Formula & Case & Functional & Remark & Specific resistance added to the clean boundary's [fΩ m²] & Specific resistance [fΩ m²] & Mean electron reflection probability [%] & Landauer conductance per area [×10¹⁵ S/m²] \\
\hline
F at the Σ7 (321)[-111] symmetric tilt grain boundary in fcc Cu & substituting for Cu, 4.18 solute atoms per nm² & PBEsol + Landauer transport & the same calculation in r2SCAN missed its lab check on pure metals' clean boundaries; may not be converged & 0.442 & 0.597 & 40.6 & 0.6800 \\
fcc Rh Σ9 (221)[1-10] symmetrical tilt grain boundary containing Mo & occupying Rh lattice sites, 1.15 solutes per nm² & LAK + Landauer transport & the same calculation in r2SCAN missed its lab check on pure metals' clean boundaries; may not be converged & 0.045 & 0.442 & 50.1 & 1.134 \\
Ru_Cu at the (211) twin boundary in θ-CuAl2 & areal solute density 2.71 atoms/nm² & r2SCAN + Landauer transport & this method missed its lab check on pure metals' clean boundaries; may include another fault beside the boundary; may not be converged & 0.199 & 1.11 & 51.4 & 0.4622 \\
F at the grain boundary of a Σ3 (112)[1-10] symmetric tilt bicrystal of fcc Al & occupying Al lattice sites, 2.56 solutes per nm² & LAK + Landauer transport & the same calculation in r2SCAN missed its lab check on pure metals' clean boundaries; may not be converged & 0.168 & 0.518 & 41.8 & 0.8071 \\